Simulation summary

| compound | symmetry | case | theory | result |
|---|---|---|---|---|
| CdCoF4 | Cmmm | - | RPBE | net spin moment 0.50 μB per atom |
| indium gallium aluminum arsenide InGa₂Al₂As₅ | R3m | - | DFT (PBEsol) | lattice parameter a 4.067 angstrom; cell parameter along the c axis 49.93 angstrom |
| α-ZrSi | Pnma | (001) surface, 7.9 Å film | r²SCAN+rVV10 | vacuum work function 4.00 eV |
| ordered W₀.₇₅Mo₀.₂₅ | R3̄m | (0001) face, 5.5 Å thick | DFT (PBE) | DOS within ~0.2 eV of E_F 0.977 states/eV per atom |